Simulation summary

Crystal & Symmetry & System & Theory & Remark & Result \\
\hline
gas-phase dissociative ionization e⁻ + AlMe(iPr) → AlMe⁺ + iPr + 2 e⁻ & - & - & ωB97M-V//ωB97X-D3(BJ) & not checked against measurements & thermochemical threshold at 0 K 9.03 eV \\
Al$_3$AuLa & I4mm, #107 & DFT-r2SCAN optimised crystal structure & DFT-HSE06 & - & resistivity–mean free path product for transport along a, constant-λ approximation 22.1 ×10⁻¹⁶ Ω m²; ρ₀λ product along c (constant mean free path approximation) 24.1 ×10⁻¹⁶ Ω m²; resistivity times electron mean free path (same λ for all states, from the directional mean of the conductivity) 22.7 ×10⁻¹⁶ Ω m² \\
SiMe3(NHSiMe3) adsorbed on α-quartz SiO2(0001) with 9.7 geminal silanols per nm² & - & associative (non-dissociative) adsorption at 0.70 nm⁻² & r2SCAN+rVV10 & this method missed its lab check & ΔE$_{ads}$ (negative means binding) -0.77 eV \\
rearranged OH-terminated amorphous Al$_2$O$_3$ after adsorption of 3.6 HF/nm² & - & in-plane supercell area: 1.11 nm2 & r2SCAN+rVV10 & a rebuilt layer, which a real surface needn't reach; one patch of a glass that a learned potential made & E$_{HOMO}$ of the slab's top half (vs. vacuum level) -6.42 eV; local LUMO energy in the slab's upper half (vacuum level as zero) -1.69 eV \\
reaction Rh(cod)* + O* → Rh* + cyclo[CH(O)CH2CH2CHCHCH2CH2CH]* on Rh(111) & - & cod: 1,5-cyclooctadiene & r2SCAN+rVV10//rev-vdW-DF2 & the same calculation in rev-vdW-DF2 missed its lab check; a much lower path may exist; only an estimate, as no saddle converged; the slab's lower magnetic state isn't used & E$_{TS}$ − E$_{IS}$, with the reactants adsorbed separately as the initial state 2.51 eV \\
gas-phase oxidative addition Ir(EtCp) + CH3OH → IrH(CH3O)(EtCp) & - & - & ωB97M-V//ωB97X-D3(BJ) & this method missed its lab check on activation energies; strong spin-orbit coupling is left out & ΔH‡ (298 K, triplet path, vs. separated reactants) -32.3 kJ mol⁻¹ \\
molybdenum film growth reaction MoO$_2$Cl$_2$(g) + 3 HCOOH(g) → Mo(s) + 3 CO$_2$(g) + 2 HCl(g) + 2 H$_2$O(g) & - & - & r2SCAN+rVV10//rev-vdW-DF2 & this method missed its lab check, putting depositions too far uphill & electronic energy change of the reaction, ΔE 0.53 eV; reaction Gibbs energy at 200 °C with all gaseous species at partial pressures of 1 bar -1.39 eV; reaction Gibbs energy at 300 °C with all gaseous species at partial pressures of 1 bar -1.75 eV; reaction Gibbs energy at 400 °C with all gaseous species at partial pressures of 1 bar -2.11 eV \\
reaction 17 NiSi(s) + Ni(tmeda)Cl2(g) → 9 Ni2Si(s) + 1/2 Si3N4(s) + 6 SiC(s) + 1/2 SiCl4(g) + 8 H2(g) & - & tmeda: tetramethylethylenediamine & rev-vdW-DF2 & this method missed its lab check, putting depositions too far uphill & electronic energy change of the reaction, ΔE -3.91 eV; reaction Gibbs energy at 200 °C with all gaseous species at partial pressures of 1 bar -9.86 eV; reaction Gibbs energy at 300 °C with all gaseous species at partial pressures of 1 bar -10.74 eV; reaction Gibbs energy at 400 °C with all gaseous species at partial pressures of 1 bar -11.61 eV \\
CH3CHCH adsorbed on Al/Co-terminated CoAl(110) & - & - & r2SCAN+rVV10//rev-vdW-DF2 & the same calculation in rev-vdW-DF2 missed its lab check; the slab's lower magnetic state isn't used & energy of formation from CH$_4$(g) and H$_2$(g) 2.10 eV \\
baddeleyite-type hafnium oxide & - & Nb on the Hf site, charge -1, spin 1, about C1 symmetry, nucleus: O with 3 Hf at 2.12 to 2.23 Å and 1 Nb at 2.22 Å, 2.22 Å from the atom with the most spin & PBEsol on HSE06 geometries & - & isotropic hyperfine parameter a for ¹⁷O 0.80 MHz; b(¹⁷O) in A∥ = a + 2b -2.36 MHz; nuclear quadrupole coupling constant of ¹⁷O -1.11 MHz; Voronoi atomic spin population ρ 0.063 electrons \\
metal-ferroelectric-metal stack of (001)-oriented P4mm BaTiO$_3$ and Rh(001) electrodes at zero bias & - & 17 cation planes thick, ending in BaO, fcc Rh strained to fit the film, abrupt single-domain model, planes counted from the interface that the polarization points away from & r2SCAN+rVV10 & not checked against measurements & out-of-plane polar offset Δz(cation–anion) at cation plane 7 0.15 Å; out-of-plane polar offset Δz(cation–anion) at cation plane 8 0.15 Å; out-of-plane polar offset Δz(cation–anion) at cation plane 9 0.15 Å; out-of-plane polar offset Δz(cation–anion) at cation plane 10 0.15 Å; out-of-plane polar offset Δz(cation–anion) at cation plane 11 0.15 Å; out-of-plane polar offset Δz(cation–anion) at cation plane 12 0.15 Å \\
the gas-phase dissociative electron attachment e⁻ + [GaF3]2 → GaF3⁻ + GaF3 & - & - & r2SCAN-D4//ωB97X-D3(BJ) & not checked against measurements & thermochemical threshold at 0 K -0.12 eV \\
non-crystalline Ga$_2$O$_3$ & - & hydroxyl's O at interstitial H (charge -1; with two electrons trapped on metals) & LAK ΔSCF on r2SCAN geometries & a learned potential made the glass; most sites include a lasting rearrangement of the glass; most sites are probably less stable than at charge +1 & O 1s XPS BE shift variability between sites (1 SD, n = 16) 0.58 eV \\
clean NiSi(010) (Pnma setting, b the shortest axis) & - & surface Si atom (bonded to 4 Ni and Si, and to As of the adsorbate; 0.1 Å above the adsorbate-free surface's top heavy atom) beside reacted AsH3 (split into AsH (on Ni and Si) and 2 × H (on Si)), adsorption density 0.89 nm⁻² & r2SCAN ΔSCF on r2SCAN+rVV10 geometries & its lab check passed, but had no case like this; the thin slab distorts; the surface is metastable, as it has a lower form; other products may be lower & Si 2p3/2 binding energy (referenced to the Fermi level, calibrated to one measured line) 99.42 eV; Si 2p3/2 binding energy shift relative to the substrate peak -0.14 eV; ΔBE_initial(Si 2p3/2) vs. substrate peak -0.07 eV; screening component of the substrate-referenced silicon 2p3/2 binding-energy shift -0.07 eV \\
low-density non-crystalline InGaZnO$_4$ (mass density 5.53 g/cm³) & - & O atom (bonded to 1 In, 1 Ga and 1 Zn; 2.96 Å from the defect) at an O vacancy holding one H (charge -1; as H on metal; the missing O was bonded to 2 In and 1 Zn; nearest metals In at 2.0 Å, In at 2.1 Å, Zn at 2.7 Å, Zn at 3.5 Å and In at 3.6 Å) & DFT-r2SCAN & such values missed their lab check; a learned potential made the glass; it may ionize in a larger cell; metals trap two of the electrons, and in HSE06 such forms are almost never as stable as charge +1 & C_Q(¹⁷O) 5.07 MHz; η (EFG) 0.37 \\
zinc-blende GaAs & F-43m & Y on Ga's site next to a vacancy of Ga, in the lowest form on its migration path & DFT-r2SCAN & this method missed its lab check & minimum eigenvalue of the elastic dipole tensor P(q = -3), electron chemical potential at the VBM (positive for a defect that expands the host) -4.7 eV; middle eigenvalue of the elastic dipole tensor, charge state -3, E$_F$ at the valence band maximum (positive for lattice expansion) 3.4 eV; P$_{max}$(q = -3, E$_F$ = E$_{VBM}$), largest eigenvalue of the elastic dipole tensor (positive = expansion) 4.2 eV \\